According to r2SCAN, niobium monohydride (NbH) (I4/mmm) (-0.75% biaxial strain in the (001) plane) has a mean atomic volume of 10.0 Å3/atom.
At the PBE level, ScIn2AlN4 (P4mm) shows a frequency of the lowest Γ-point optical mode (negative values denote imaginary frequencies) of -187.2 cm-1.